{"formula": "La2NiO3F2", "sg": "Cccm", "xc": "DFT-PBE", "volume per atom [Å³/atom]": 13.6}
{"formula": "PbBO3", "sg": "R-3", "xc": "DFT-r2SCAN", "volume per atom [Å³/atom]": 12.8}
{"formula": "Ag2AuSI", "sg": "P21", "case": "no spin", "xc": "r2SCAN+rVV10", "mass density [g/cm3]": 7.59, "cohesive energy per atom [eV per atom]": 3.06}
{"formula": "triuranium octoxide (U3O8)", "sg": "Cmmm", "xc": "r2SCAN+U", "B0 [GPa]": 181}
{"formula": "ScCr2O3Cl3", "sg": "P2_1/m", "xc": "r2SCAN+rVV10", "remark": "the magnetic order is undecided", "maximum local magnetic moment [Bohr magnetons]": 2.45, "magnetization [T]": 0.47}
{"formula": "ScFeRu3Si3", "sg": "R-3m", "xc": "DFT-r2SCAN", "mass density [g/cm3]": 7.99, "formation energy ΔEcp relative to the most competing phases [meV atom⁻¹]": 137, "cohesive energy per atom [eV per atom]": 5.78, "density of states at the Fermi energy [per eV per atom]": 0.23}
{"formula": "Np3Zr3Ru4Hg2", "sg": "P4/mmm", "xc": "DFT-PBE", "maximum local magnetic moment [Bohr magnetons]": 4.06, "magnetization [T]": 0.15, "modulus of the electron spin polarization P(EF) [%]": 24, "ferromagnetic stabilization energy relative to the lowest competing magnetic order [meV per magnetic atom]": -23}
{"formula": "gallium(III) sulfide (Ga2S3)", "sg": "P2_1/c", "experiment": "Ga2S3 (Cc): formation enthalpy -122.8 kcal/mol (298 K)", "xc": "r2SCAN+D4", "ΔHf [eV per atom]": -0.77}
{"formula": "gold(I) sulfide (Au2S)", "sg": "Pn-3m", "xc": "HSEsol", "ΔHf [eV per atom]": -0.07}
{"formula": "RaSiO2S", "sg": "P2_12_12_1", "xc": "an optimally tuned hybrid (PBE-based, with a spin-orbit correction)", "computed difference between the minimum direct gap and the fundamental gap with the optimally tuned hybrid functional [eV]": 0.01}
{"formula": "MgReC2", "sg": "P6_3/mmc", "xc": "DFT-r2SCAN", "volume per atom [Å³/atom]": 10.4}
{"formula": "CdCl2-type CoCl2", "sg": "R-3m", "xc": "r2SCAN+rVV10 fit to orders, mean field", "MFA antiferromagnetic transition temperature T_N by energy-mapping analysis [K]": 64}